DFT results

* Cl replacing Si at the NiSi2(111)/α-quartz SiO2(0001) coincidence interface (Si-terminated NiSi2, O-terminated SiO2), one solute per 0.88 nm² of interface, lattice-matched at 7:4 surface cells with a 19.1° twist, mismatch strain of 2.4% and 2.4% taken up by SiO2: RPBE (remark: not checked against measurements; an idealized interface, with no sites tried inside the SiO2; the partner has distorted; the solute relaxes over 1 Å off that site) segregation energy at the most stable site, relative to a substitutional site in bulk NiSi2 (negative = favorable segregation) -2.98 eV
* Cu on a Si site at the Si-terminated NiSi2(111)/Ti-terminated TiN(111) coincidence interface, substituting on the most open Si site, one solute atom per 0.88 nm², matched at 7:12 surface cells, rotated by 10.9°, TiN strained by -2.8% and -2.8%: DFT (r2SCAN) (remark: not checked against measurements; an idealized interface, with no sites tried inside the TiN) solute segregation energy, referenced to a substitutional site in bulk NiSi2 (negative values favour segregation) 2.00 eV